Simulation summary

TcIr4 in I4/m | revTPSS | net spin moment: 0.0 μB/atom
BaIr2B2 in I4/mmm | r2SCAN meta-GGA | net spin moment: 0.0 μB/atom
Ca3In4Sn in I4/mcm | r²SCAN+rVV10 | net spin moment: 0.0 μB/atom
HfSb in Cmcm | vdW-DF-cx | net spin moment: 0.0 μB/atom
ZnSc6S4 in Cmcm | r2SCAN meta-GGA | net spin moment: 0.0 μB/atom
SrLu2S4 in Pnma | r2SCAN meta-GGA | net spin moment: 0.0 μB/atom
Ta2Ni3Ru3 in Pmmm | r2SCAN meta-GGA (remark: the magnetic order is undecided) | net spin moment: 0.1 μB/atom
La3NTe3 in Pnma | HSE06 hybrid DFT | net spin moment: 0.0 μB/atom
Co5Ir2 in C2/m | r2SCAN meta-GGA | net spin moment: 1.7 μB/atom
Ho5NiPb3 in P6_3/mcm | GGA-PBEsol (remark: 4f moments left out) | net spin moment: 0.0 μB/atom
Ti3Zn2Ga in Cmmm | r2SCAN meta-GGA | net spin moment: 0.0 μB/atom
Li4Mn3O8 in R-3m | r²SCAN+U (remark: the magnetic order is undecided) | net spin moment: 0.6 μB/atom
Nd3GdAl4O12 in Pm | r2SCAN meta-GGA (remark: 4f moments left out; the magnetic order is undecided) | net spin moment: 0.3 μB/atom
ZnNiMnO4 in Imma | r²SCAN+U | net spin moment: 0.1 μB/atom; vs expt.: ZnNiMnO4 (spinel, Fd-3m): saturation moment per atom 0.124 μB (4.2 K)
ZnBe3Te4 in I-42m | r²SCAN+rVV10 | net spin moment: 0.0 μB/atom
Au2SiO3 in P2_12_12_1 | HSE06 hybrid DFT | net spin moment: 0.0 μB/atom
VCo in Pm-3m | r2SCAN meta-GGA | net spin moment: 1.0 μB/atom
HoAgGa in C2/m | r2SCAN meta-GGA (remark: 4f moments left out) | net spin moment: 0.0 μB/atom
ordered ZnSe0.2S0.8 in I-4m2 | HSE06 hybrid DFT | net spin moment: 0.0 μB/atom
RuSbO4 in I4_1md | r2SCAN meta-GGA | net spin moment: 0.0 μB/atom
Ruddlesden-Popper K3Ni2F7 | r²SCAN+U | net spin moment: 0.0 μB/atom
Co7Ga3 in C2/m | r2SCAN meta-GGA | net spin moment: 1.1 μB/atom
CaGa in Cmcm | r²SCAN+rVV10 | net spin moment: 0.0 μB/atom
ordered TbGe0.5Si0.5 in Amm2 | GGA-PBEsol (remark: 4f moments left out) | net spin moment: 0.0 μB/atom